MACE-MPA-0 (machine-learned potential) gives orthorhombic Mg2CuNiGe2 (Ibam, no. 72) an average volume per atom of 16.4 A^3/atom.

HSE06 hybrid DFT predicts that monoclinic ordered IrSbTe0.5S0.5 (P21, no. 4) has an average volume per atom of 20.2 A^3/atom.

GAM predicts that orthorhombic SrNiZnGe2 (F222, no. 22) has an average volume per atom of 19.6 A^3/atom.

PET-MAD-S 1.6 (machine-learned potential) predicts that monoclinic Lu4Pd3PtSi4 (C2, no. 5) has an average volume per atom of 18.9 A^3/atom.